DFT results

[r²SCAN] tetragonal N1 Ru1 V1 (space group I-4m2, No. 119), (100) surface plane, 4.0 Å film (remark: doubtful: it includes the strain energy of another functional's geometry): surface energy = 1.8 J/m2
[LDA] anatase IrO2 (space group I41/amd), (110) surface, 8.2 Å film (remark: doubtful: it includes the strain energy of another functional's geometry): surface energy = 1.9 J/m2
[GGA-PBE] AlB2-type VB2 (space group P6/mmm, No. 191), (11-20) surface plane, 7.5 Å film: surface energy = 3.1 J/m2
[GGA-PBE] orthorhombic ordered Ba1.5Sr0.5Bi (space group Immm, No. 71), (100) surface plane, 8.0 Å film: surface energy = 0.4 J/m2
[PW91] B2 AlPd, (110) surface plane, 4.3 Å film (remark: doubtful: it includes the strain energy of another functional's geometry): surface energy = 1.1 J/m2
[optB86b-vdW] Sn2SSe (space group R-3m), (11-20) surface, 8.3 Å film (remark: doubtful: it includes the strain energy of another functional's geometry): surface energy = 0.4 J/m2
[r²SCAN] cubic B6 Ca1 (space group Pm-3m, No. 221), (110) surface plane, 5.8 Å film: surface energy = 3.0 J/m2
[SevenNet-l3i5 (machine-learned potential)] trigonal ordered In0.5Al0.5N (space group P3m1, No. 156), (11-20) surface plane, 10.0 Å film: surface energy = 1.2 J/m2
[MACE-MPA-0 (machine-learned potential)] monoclinic Ag1 Cu1 Ge1 Se3 (space group Cm, No. 8), (010) surface plane, 6.2 Å film: surface energy = 0.3 J/m2
[GGA-PBE] tetragonal Ba1 Ni2 P2 (space group I4/mmm, No. 139), (101) surface plane, 7.5 Å film: surface energy = 0.7 J/m2
[r²SCAN] trigonal ordered GaAs0.5Sb0.5 (space group P3m1, No. 156), (11-20) surface plane, 6.3 Å film: surface energy = 0.5 J/m2
[GGA-PBEsol] monoclinic InGaO3 (space group C2/m), (001) surface, 11.8 Å film: surface energy = 1.4 J/m2
[MACE-MPA-0 (machine-learned potential)] rutile (TiO2), (100) surface plane, 13.9 Å film: surface energy = 0.6 J/m2 [lab value: TiO2 (rutile, P42/mnm): mean surface energy 2.2 J/m² (calorimetry)]
[PET-OMAD-S (machine-learned potential)] rhombohedral Au1 In1 Te2 (space group R3m, No. 160), (11-20) surface plane, 9.3 Å film: surface energy = 0.2 J/m2
[GGA-PBE] monoclinic Fe4 Ni1 (space group C2/m, No. 12), (100) surface plane, 17.5 Å film: surface energy = 2.7 J/m2
[PET-MAD-S 1.6 (machine-learned potential)] monoclinic ordered In0.75Al0.25As (space group Cm, No. 8), (010) surface plane, 8.4 Å film: surface energy = 0.6 J/m2
[MACE-MPA-0 (machine-learned potential)] tetragonal Ni2 S2 Tl1 (space group I4/mmm, No. 139), (100) surface plane, 7.4 Å film: surface energy = 0.1 J/m2
[GGA-PBEsol] Hg2ZnSeTe2 (space group Imm2), (100) surface, 6.6 Å film: surface energy = 0.2 J/m2
[EAM (force field)] monoclinic Au2 Cu1 (space group C2/c, No. 15), (001) surface plane, 4.6 Å film (remark: doubtful): surface energy = 1.3 J/m2
[LDA] tetragonal Ag2 Na1 S4 Sb1 (space group I-42m, No. 121), (100) surface plane, 9.1 Å film: surface energy = 0.4 J/m2
[PET-OMat-S (machine-learned potential)] PdSe2 (space group Pa-3), (001) surface, 12.5 Å film: surface energy = 0.2 J/m2
[MACE-MPA-0 (machine-learned potential)] rhombohedral Fe1 Pd1 (space group R-3m, No. 166), (11-20) surface plane, 5.4 Å film: surface energy = 1.6 J/m2
[SevenNet-0 (machine-learned potential)] orthorhombic Co2 Ni1 Si6 (space group Immm, No. 71), (100) surface plane, 7.6 Å film: surface energy = 1.0 J/m2
[LDA] monoclinic ordered Hf0.5Ti0.5O2 (space group Pc, No. 7), (010) surface plane, 9.8 Å film: surface energy = 1.3 J/m2